First-principles data

Ga$_2$InPAs$_2$ (P3m1), (0001) in-plane biaxial strain of -3% / PBEsol / cell volume per atom 22.5 A^3/atom
Ti$_2$Co$_4$CuAg (P4/mmm), at a pressure of 10 GPa / r²SCAN (remark: doubtful) / cell volume per atom 11.8 A^3/atom
BTe (Fmm2) / LDA / calculated electronic band gap 1.25 eV
Hf$_2$CrMn (Fm$\bar{3}$m) / SCAN / E$_f$ -0.06 eV atom⁻¹